Simulation summary

| formula | space group | system | functional | remark | result |
|---|---|---|---|---|---|
| ZnO (P63mc) with Sb on 6.25% of the Zn sites (2.6×10²¹ cm⁻³) | - | periodic array of neutral dopants, at the undoped r2SCAN lattice, site symmetry 1, no spin-orbit coupling | HSE06 on r2SCAN geometries | not checked against measurements | calculated host Eg without dopants 2.514 eV |
| amorphous InGaZnO4 quenched at 270 K/ps | - | metal with a share of the trapped electrons at interstitial H (charge -1; with two electrons trapped on metals) | DFT-r2SCAN | such values missed their lab check; a learned potential made the glass; some sites include a lasting rearrangement of the glass; most sites are probably less stable than at charge +1 | average absolute value of e²qQ/h (C_Q) for ⁷¹Ga at 8 such sites occupied by gallium 18.7 MHz; lowest gallium-71 quadrupolar coupling magnitude C_Q across 8 sites where the atom is gallium 8.5 MHz; absolute ⁷¹Ga C_Q (highest of 8 sites where that metal is Ga) 36.7 MHz; standard deviation (1σ) of the magnitude of the ⁷¹Ga quadrupolar coupling constant C_Q over 8 sites where that atom is Ga 10.4 MHz |
| rock-salt YS | - | orientation-averaged, single crystal, diffuse surface scattering (p = 0) | r2SCAN + a Boltzmann size-effect model | not checked against measurements; its bulk resistivity comes from a calculation that missed its lab check | resistivity of a 5 nm wide square wire at 295 K 42.9 micro-ohm cm; resistivity of a 10 nm wide square wire at 295 K 32.7 micro-ohm cm; resistivity of a 20 nm wide square wire at 295 K 27.9 micro-ohm cm; resistivity of a 50 nm wide square wire at 295 K 25.3 micro-ohm cm |
| amorphous indium gallium oxide with an atomic In:Ga ratio of 3:1 | - | O atom (bonded to 4 In; 3.91 Å from the defect) at interstitial H (charge +1; as a hydroxyl; nearest metals Ga at 2.5 Å, In at 2.7 Å, Ga at 2.9 Å, Ga at 3.2 Å and In at 3.2 Å) | LAK on r2SCAN geometries | such values missed their lab check; a learned potential made the glass | ¹⁷O quadrupole coupling C_Q (eQV_zz/h) 2.70 MHz |
| α-quartz SiO2(0001) with 9.7 geminal silanols per nm² | - | surface O atom (bonded to Si, and to Hf of the adsorbate; accepting an H bond from O; 0.4 Å above the adsorbate-free surface's top heavy atom) beside reacted HfCp(NMe2)3 (turned into C11H25HfN3 (with H2 from the slab, on O)), coverage 0.70 per nm² | r2SCAN ΔSCF on r2SCAN+rVV10 geometries | its lab check passed, but had no case like this; other products may be lower | O 1s core ionization energy (relative to the vacuum level of the surface with no adsorbate, calibrated using one experimental peak) 536.53 eV; O 1s CLS relative to the substrate component -1.47 eV; O 1s CLS in the initial-state approximation, relative to the substrate peak -0.58 eV; final-state relaxation term in BE(O 1s) − BE(substrate O 1s) -0.89 eV |
| a-Si3N4 surface model with 4.3 NH2 sites and 4.3 NH sites per nm² | - | etch step (*N)3SiF + HF(g) + H2O(g) → (*N)2SiF2 + *NH + H2O(g) (HF breaking the Si-N back bond, with H2O as the proton's relay), Si center, neighbors before reaction F (1.61 Å), N (1.74 Å), N (1.74 Å) and N (1.75 Å), scission of the 1.74 Å bond, 1.16 nm² cell | HSE06-D3(BJ)//r2SCAN+rVV10 with a CCSD(T) cluster correction | not checked against measurements; one patch of a glass that a learned potential made; one site of one small amorphous model; the surface is metastable, as it has a lower form | combined adsorption energy E_ads of both molecules in the pre-reaction complex (negative if favourable) -1.13 eV |
| amorphous HfO2 with 6.7 F per nm² | - | ligand transfer F* + Si(CH3)3(NMe2) → NMe2* + SiF(CH3)3, which hands NMe2 to a top Hf atom (originally bonded to 5 F and 1 O), 1.19 nm² cell | r2SCAN+rVV10 | one patch of a glass that a learned potential made; the product has a lower form; the surface is metastable, as it has a lower form | bond length of the newly formed N–Hf bond in the product state 2.01 Å |
| Mo2C | Pbcn | Cu migration by the vacancy mechanism, on Mo's site, paired with a vacancy of Mo, axes a < c < b, rich limits set by the pure elements or spontaneous vacancies, ignoring other compounds | PBEsol on r2SCAN geometries | the same calculation in r2SCAN missed its lab check; diffusion in real samples may be far faster | Ea for diffusion, equilibrium cv, Mo-rich 5.53 eV; Ea for diffusion, equilibrium cv, C-rich 5.23 eV |